Calculated properties

## Hg2OTe (I-42d)
SevenNet-l3i5 (machine-learned potential) results
remark: doubtful: it relaxed to a cell whose proportions differ from the given one's by over 8%
enthalpy of formation: -0.13 eV atom⁻¹

## BiLa2SbY2 (Imma)
DFT-r2SCAN results
enthalpy of formation: -0.95 eV atom⁻¹

## Br2CsI (P63/mmc)
SCAN results
enthalpy of formation: -1.24 eV atom⁻¹

## ClF2Na (P63/mmc)
DFT (LDA) results
enthalpy of formation: -2.08 eV atom⁻¹

## ordered Cd0.75Hg0.25Se0.25Te0.75 (R3m)
optB86b-vdW results
remark: doubtful: it includes the strain energy of another functional's geometry
enthalpy of formation: -0.32 eV atom⁻¹

## Ir4Pd2InGa5 (I4/mmm)
SCAN results
remark: doubtful: it includes the strain energy of another functional's geometry
enthalpy of formation: -0.38 eV atom⁻¹

## Al2Cu2IrPtTi2 (P-4m2)
SCAN results
enthalpy of formation: -0.90 eV atom⁻¹

## NaTaOCl4 (C2)
rVV10 results
enthalpy of formation: -1.99 eV atom⁻¹

## AgBr2Rb (R-3m)
DFT-PBEsol results
enthalpy of formation: -1.08 eV atom⁻¹

## PtRh4Ti5 (P4/mmm)
optB88-vdW results
enthalpy of formation: -0.77 eV atom⁻¹

## Hf2RhTi (P4/mmm)
DFT-PBEsol results
enthalpy of formation: -0.43 eV atom⁻¹

## IrPZr (P-62m)
PET-MAD-S 1.6 (machine-learned potential) results
enthalpy of formation: -1.21 eV atom⁻¹